Relaxed structures from a DFT study of one Re atom on free-standing monolayer 1T-ZrS2 with two S vacancies, one in each face and as close as they can be

They can include metastable forms and reference structures, such as a clean host or a free molecule. Learned potentials proposed many of the starting structures, and made any amorphous part.

A slab (ReS30Zr16, net moment 3 μB), relaxed in r2SCAN+rVV10:
47
Lattice="14.7135 0 0 -7.3568 12.7423 0 0 0 17" pbc="T T F"
S -4.088 12.378 6.436
S 8.263 8.7 6.903
S -2.702 8.929 7.149
S 0.61 2.648 7.225
S 4.826 2.696 7.186
S 6.463 5.63 7.161
S 10.124 5.645 7.319
S -0.983 5.797 7.325
S 2.746 5.876 7.285
S 0.949 9.102 7.418
S -0.773 12.256 7.353
S 8.286 2.525 7.537
S 12.021 2.442 7.633
S 4.682 9.284 7.583
S 2.805 12.218 7.643
Zr -5.796 11.061 7.652
Zr 2.669 1.515 8.134
Zr 6.471 7.662 8.39
Zr -2.873 11.187 8.484
Zr 10.095 7.954 8.556
Zr 4.524 4.646 8.734
Zr 0.918 4.768 8.71
Zr -0.986 7.971 8.733
Zr 8.302 4.659 8.827
Zr 11.967 4.736 8.786
Zr 2.744 7.93 8.781
Zr 6.264 1.534 8.912
Zr 0.73 11.143 8.982
Zr -0.729 1.538 9.09
Zr 10.081 1.6 9.121
S 6.929 11.692 9.143
Zr 4.351 11.214 9.192
Re -5.528 12.455 9.737
S -4.773 10.077 9.876
S 2.704 3.563 9.984
S 8.185 6.98 10.041
S 4.153 0.491 10.056
S -2.822 6.912 10.146
S 4.703 6.876 10.058
S 0.912 6.871 10.166
S -1.133 10.055 10.2
S -0.814 3.697 10.334
S 6.363 3.715 10.257
S 8.126 0.5 10.418
S 10.096 3.811 10.374
S 2.686 9.993 10.457
S 11.914 0.603 10.564

A slab (ReS30Zr16, net moment 3 μB), relaxed in r2SCAN+rVV10:
47
Lattice="14.7135 0 0 -7.3568 12.7423 0 0 0 17" pbc="T T F"
S 11.874 2.628 6.929
S 4.674 2.701 6.935
S 10.093 5.83 6.949
S 8.211 8.973 6.929
S 0.883 2.59 7.011
S 8.269 2.649 7.036
S -0.929 5.827 6.959
S 6.427 5.841 7.037
S 2.784 5.862 7.004
S -2.778 9.028 6.959
S 0.945 9.043 7.013
S -4.675 12.217 7.011
S -0.891 12.227 7.004
S 4.597 9.111 7.113
S 2.83 12.171 7.113
Zr 2.942 1.701 8.237
Zr 13.687 1.727 8.412
Zr 0.921 4.784 8.402
Zr 11.908 4.8 8.406
Zr 10.108 7.916 8.406
Zr -0.928 7.961 8.357
Zr 8.336 10.994 8.412
Zr -2.755 11.151 8.402
Zr 6.523 1.586 8.508
Zr 10.145 1.591 8.483
Zr 8.262 4.773 8.468
Zr 4.633 4.86 8.509
Zr 2.744 7.945 8.481
Zr 6.448 7.994 8.483
Zr 0.893 11.15 8.481
Zr 4.494 11.092 8.714
S 4.513 0.546 9.825
S 2.727 3.639 9.826
S -2.771 6.898 9.848
S -0.924 3.718 9.873
S 6.434 3.717 9.932
S 10.121 3.754 9.891
S 0.87 6.876 9.859
S 8.31 6.892 9.891
S -4.601 10.087 9.873
S -0.969 10.062 9.859
Re 6.56 12.285 9.934
S 8.248 0.504 9.96
S 4.558 6.896 9.96
S 11.873 0.677 10.07
S 6.52 9.948 10.071
S 2.679 10.045 10.055

A slab (ReS30Zr16, net moment 3 μB), relaxed in r2SCAN+rVV10:
47
Lattice="14.7135 0 0 -7.3568 12.7423 0 0 0 17" pbc="T T F"
S -4.073 12.318 6.436
S 8.195 8.676 6.758
S 4.721 2.821 6.945
S -2.683 8.894 6.91
S -0.715 12.283 6.996
S 8.38 2.746 7.211
S 10.203 5.713 7.218
S 0.973 9.057 7.198
S 2.638 5.917 7.333
S 6.418 5.926 7.264
S 4.598 9.201 7.295
Zr -6.153 11.088 7.285
S -0.875 5.715 7.37
S 2.885 12.307 7.352
S 12.082 2.552 7.581
S 0.589 0.89 7.838
Zr 3.047 1.499 8.136
Zr -2.671 11.123 8.182
Zr 10.1 7.986 8.383
Zr 6.513 1.624 8.456
Zr 4.588 4.871 8.617
Zr -0.948 8.065 8.555
Zr 0.983 11.177 8.608
Zr 8.214 4.868 8.695
Zr 2.836 8.111 8.731
Zr 6.481 8.232 8.693
Zr 10.033 1.613 8.829
Zr 11.91 4.843 8.893
Zr 0.895 5.086 8.978
Zr 4.688 11.23 8.957
Re 7.259 11.726 9.291
Zr 13.453 1.553 9.371
S -4.878 10.401 9.372
S 4.519 0.474 9.748
S 2.677 3.448 9.751
S -1.03 10.188 9.904
S 6.384 3.697 10.032
S -2.824 7.098 10.035
S 8.374 7.069 10
S 8.106 0.55 10.091
S 4.651 6.949 10.079
S 10.03 3.819 10.224
S 0.872 7.106 10.246
S 2.632 10.103 10.227
S -0.852 3.819 10.394
S 6.309 9.992 10.532
S 11.563 0.536 10.564

A slab (ReS30Zr16, net moment 3 μB), relaxed in r2SCAN+rVV10:
47
Lattice="14.7135 0 0 -7.3568 12.7423 0 0 0 17" pbc="T T F"
S 8.353 2.676 6.838
S 10.126 5.866 6.833
S -2.782 9.038 6.78
S 0.934 9.077 6.842
S -0.899 12.233 6.788
S 4.525 2.624 6.904
S 6.411 5.874 6.878
S 8.243 9.132 6.933
S 4.64 9.158 6.949
S 12.082 2.635 7.031
S -0.854 5.812 6.979
S 2.655 5.859 6.95
S -4.689 12.263 6.962
S 2.895 12.251 6.992
Zr 6.537 1.627 8.239
Zr -2.69 11.111 8.226
Zr 4.587 4.846 8.307
Zr 8.256 4.819 8.329
Zr 10.111 7.967 8.302
Zr -0.944 8.086 8.264
Zr 2.78 8.055 8.314
Zr 0.913 11.193 8.277
Zr 10.087 1.629 8.402
Zr -2.81 4.92 8.359
Zr 6.438 8.005 8.359
Zr 3.034 1.467 8.508
Zr 0.912 5.166 8.636
Zr -6.29 11.055 8.561
Zr 4.462 11.08 8.598
Zr 13.498 1.836 8.863
S 0.9 0.696 9.733
S 2.666 3.682 9.686
S 6.426 3.726 9.731
S -0.91 10.15 9.735
S 8.227 0.553 9.777
S 10.087 3.799 9.788
S 4.563 6.891 9.783
S 8.309 6.902 9.769
S -2.762 7.007 9.774
S 4.723 0.484 9.851
S 0.892 7.155 9.936
S -4.496 10.083 9.876
S 2.656 10.104 9.918
S -0.949 3.941 10.018
S 6.47 9.882 10.007
S 11.775 0.616 10.162
Re 6.41 12.144 10.22

A slab (ReS30Zr16, net moment 3 μB), relaxed in r2SCAN+rVV10:
47
Lattice="14.7135 0 0 -7.3568 12.7423 0 0 0 17" pbc="T T F"
S 1.101 2.942 6.576
S 11.686 2.927 6.644
S 4.704 2.671 6.901
S 2.901 5.937 6.917
S -1.002 5.996 6.881
S 8.232 2.663 7.022
S 0.943 9.018 7.007
S 2.885 12.075 7.02
S 9.995 5.983 7.128
S -1.018 12.143 7.079
S 6.492 5.839 7.18
S 4.777 8.96 7.166
S -2.932 9.078 7.198
S -5.341 12.185 7.308
S 8.212 9.024 7.503
Zr -0.948 2.233 7.756
Re 7.087 12.511 7.935
Zr 2.798 1.749 8.08
Zr 10.201 1.594 8.203
Zr 0.96 4.963 8.228
Zr -2.812 4.939 8.401
Zr -0.918 8.003 8.423
Zr 0.981 11.168 8.402
Zr 6.456 1.518 8.518
Zr 4.606 4.774 8.493
Zr 2.759 7.97 8.475
Zr 8.297 4.689 8.624
Zr 4.712 10.951 8.629
Zr -2.736 11.066 8.697
Zr 6.433 7.786 8.818
Zr 10.108 7.907 8.825
S 12.542 0.595 9.259
Zr 8.181 10.782 9.283
S 2.622 3.618 9.722
S -0.828 3.75 9.662
S 4.389 0.644 9.767
S 8.409 0.559 9.81
S 10.247 3.57 9.847
S 0.912 6.909 9.848
S 6.394 3.642 9.982
S 4.45 6.753 10.034
S -2.615 6.858 10.001
S -0.862 10.113 9.961
S 2.74 10.081 9.971
S 8.3 6.732 10.208
S 6.199 9.785 10.424
S -4.387 10.023 10.389

A slab (ReS30Zr16, net moment 3 μB), relaxed in r2SCAN+rVV10:
47
Lattice="14.7135 0 0 -7.3568 12.7423 0 0 0 17" pbc="T T F"
S 1.242 2.791 6.597
S 11.596 2.662 6.86
S -4.557 12.201 6.91
S 4.749 2.779 7.088
S -0.961 5.731 7.082
S 2.838 5.846 7.12
S -2.786 8.964 7.073
S 0.929 9.003 7.116
S 2.737 12.247 7.148
S -0.874 12.263 7.108
S 10.049 5.832 7.153
S 8.237 9.028 7.161
Zr -0.861 1.626 7.317
S 8.245 2.72 7.276
S 6.448 5.951 7.297
S 4.606 9.103 7.251
Zr 2.896 1.655 8.188
Zr 0.987 4.699 8.38
Zr -2.696 11.116 8.438
Zr -6.258 11.183 8.422
Zr 11.867 4.684 8.455
Zr -0.929 7.885 8.498
Zr -4.579 7.935 8.624
Zr 2.749 7.987 8.615
Zr 0.881 11.1 8.582
Zr 10.184 1.53 8.709
Zr 6.495 1.601 8.664
Zr 8.244 4.792 8.737
Zr 4.617 4.865 8.69
Zr 6.455 8.093 8.695
Zr 4.472 11.264 8.681
Re 13.845 0.275 9.414
S -0.825 2.863 9.45
S 4.45 0.532 9.85
S 2.666 3.548 9.872
S 0.874 6.725 9.916
S -0.981 10.018 9.95
S -2.729 6.783 9.959
S -4.593 10.198 9.963
S 6.543 10.587 9.984
S 8.225 0.463 10.068
S 6.407 3.717 10.145
S 10.193 3.735 10.068
S 4.577 6.958 10.118
S 8.288 6.989 10.129
S 2.673 10.062 10.09
S 11.623 0.411 10.403

A slab (ReS30Zr16, net moment 3 μB), relaxed in r2SCAN+rVV10:
47
Lattice="14.7135 0 0 -7.3568 12.7423 0 0 0 17" pbc="T T F"
S 1.088 3.013 6.437
S -4.473 12.292 6.468
S 11.811 2.663 6.604
S 4.626 2.788 6.773
S 8.102 2.812 6.753
S -0.987 5.983 6.775
S 2.806 6.014 6.909
S -1.01 12.205 6.921
S 9.957 6.01 6.962
S -2.974 9.042 6.999
S 0.943 9.078 6.967
S 6.384 6.001 7.094
S 3.012 12.163 7.248
S 4.666 9.082 7.25
Zr -0.737 1.885 7.631
S 8.124 9.442 7.626
Re -6.45 12.335 7.709
Zr 2.622 1.571 8.044
Zr 9.841 1.784 8.02
Zr 11.9 4.866 8.105
Zr 0.922 4.877 8.172
Zr 6.249 1.616 8.269
Zr -0.987 8.08 8.304
Zr -3.035 11.262 8.307
Zr 4.521 4.753 8.391
Zr 8.182 4.87 8.442
Zr 0.823 11.221 8.382
Zr 2.672 7.931 8.544
Zr 10.082 8.003 8.615
Zr 6.395 7.891 8.815
Zr 4.515 10.87 8.861
S 6.27 12.694 9.165
S -0.916 3.572 9.419
S 10.181 3.631 9.628
S 2.591 3.671 9.648
S 4.424 0.635 9.705
S 8.25 0.69 9.667
S -1.005 10.163 9.735
Zr 8.166 10.886 9.714
S 6.362 3.702 9.801
S -2.713 6.779 9.781
S 0.766 6.876 9.789
S 4.413 6.777 10.003
S 8.33 6.786 10.088
S 2.534 10.083 10.053
S -4.276 9.998 10.242
S 6.061 9.701 10.563

A slab (ReS30Zr16, net moment 3 μB), relaxed in r2SCAN+rVV10:
47
Lattice="14.7135 0 0 -7.3568 12.7423 0 0 0 17" pbc="T T F"
S 8.183 8.639 6.613
S -4.469 12.597 6.643
S -2.768 9.003 6.739
S -0.856 12.291 6.818
S 0.963 9.074 6.944
S 4.504 2.738 7.045
S 8.35 2.725 6.972
S 10.199 5.723 6.981
S -0.83 5.741 7.15
S 6.386 5.912 7.077
S 4.612 9.224 7.103
S 2.914 12.282 7.128
S 2.636 5.906 7.169
Zr -6.264 10.992 7.3
S 12.251 2.47 7.388
Zr -2.704 11.147 8.116
Zr 10.115 7.931 8.228
Zr 6.458 1.677 8.264
Zr -0.958 8.097 8.299
Zr 0.969 11.203 8.354
Zr 10.044 1.626 8.542
Zr 4.584 4.89 8.488
Zr 8.218 4.862 8.454
Zr 2.831 8.118 8.497
Zr 6.493 8.233 8.517
Zr 2.916 1.437 8.586
Zr -2.745 4.809 8.595
Zr 4.695 11.214 8.797
Zr 0.892 5.154 8.867
Zr 13.493 1.49 9.312
S -4.871 10.296 9.308
Re 7.315 11.596 9.399
S -1.015 10.203 9.709
S 4.686 0.439 9.821
S 8.151 0.562 9.835
S 2.7 3.679 9.826
S 8.368 7.017 9.814
S -2.801 7.06 9.809
S 6.439 3.716 9.855
S 10.065 3.8 9.935
S 4.597 6.98 9.912
S 0.844 7.212 10.049
S 2.61 10.139 9.984
S 1.026 0.81 10.141
S -0.898 3.884 10.175
S 11.535 0.557 10.365
S 6.159 9.86 10.387

A slab (ReS30Zr16, net moment 3 μB), relaxed in r2SCAN+rVV10:
47
Lattice="14.7135 0 0 -7.3568 12.7423 0 0 0 17" pbc="T T F"
S 1.281 3.045 6.435
S 11.617 2.749 6.756
S 4.811 2.668 6.944
S -0.989 5.959 6.91
S 2.93 5.972 6.996
S 6.576 5.875 7.211
S 10.056 5.969 7.217
S 0.982 9.047 7.199
Zr -0.825 1.858 7.283
S 8.349 2.585 7.263
S -0.904 12.057 7.332
S 2.919 12.111 7.297
S -2.837 9.115 7.369
S 4.752 9.078 7.354
S 8.26 9.178 7.583
S 1.071 0.056 7.84
Zr 2.829 1.88 8.134
Zr 0.948 4.857 8.182
Zr -2.74 4.744 8.381
Zr 4.671 4.818 8.455
Zr 6.52 1.528 8.614
Zr -0.836 7.877 8.555
Zr 2.822 7.994 8.61
Zr 10.379 1.485 8.694
Zr 8.33 4.668 8.694
Zr 1.095 11.133 8.734
Zr 6.422 7.872 8.83
Zr 10.158 7.882 8.893
Zr -2.496 10.962 8.976
Zr 4.721 11.177 8.96
Re 13.791 0.415 9.292
S -0.781 3.304 9.37
Zr 8.081 10.865 9.372
S 4.332 0.583 9.747
S 2.679 3.665 9.747
S 0.96 6.745 9.905
S 6.401 3.67 10.031
S 10.317 3.707 9.999
S -2.614 6.736 10.035
S 8.352 0.544 10.078
S 4.538 6.734 10.091
S 8.331 6.766 10.224
S -0.759 9.934 10.246
S 2.716 9.959 10.229
S -4.467 10.083 10.394
S 11.814 0.458 10.534
S 6.255 9.736 10.565

A slab (S30Zr16), relaxed in r2SCAN+rVV10:
46
Lattice="14.7135 0 0 -7.3568 12.7423 0 0 0 17" pbc="T T F"
S 8.284 8.743 6.715
S -4.39 12.278 6.716
S -2.671 8.929 6.941
S 4.728 2.697 6.961
S 6.426 5.637 6.96
S 10.12 5.673 7.048
S -0.813 12.223 7.048
S -0.922 5.733 7.137
S 2.732 5.809 7.127
S 0.971 9.012 7.136
S 8.268 2.614 7.166
S 11.88 2.574 7.245
S 2.75 12.248 7.244
S 0.747 2.387 7.346
S 4.703 9.24 7.343
Zr -6.008 10.856 7.779
Zr 3.002 1.665 8.233
Zr 6.456 7.647 8.23
Zr -4.511 7.828 8.373
Zr -2.638 11.074 8.374
Zr -0.913 7.914 8.502
Zr 6.478 1.548 8.614
Zr 0.909 4.738 8.595
Zr 4.58 4.742 8.609
Zr 8.297 4.697 8.614
Zr 11.909 4.818 8.635
Zr 2.748 7.924 8.593
Zr 0.821 11.1 8.634
Zr 9.985 1.622 8.769
Zr 13.505 1.755 8.816
Zr 4.272 11.248 8.815
S 6.79 11.96 8.765
S -4.744 10.126 9.681
S 4.452 0.46 9.847
S 8.225 6.994 9.845
S 2.782 3.545 9.931
S 4.718 6.9 9.929
S 6.419 3.681 10.049
S 0.921 6.856 10.009
S -2.775 6.957 9.994
S -1.015 10.006 9.994
S 8.149 0.482 10.148
S 10.054 3.782 10.148
S -0.928 3.74 10.196
S 2.694 10.014 10.196
S 11.745 0.605 10.285
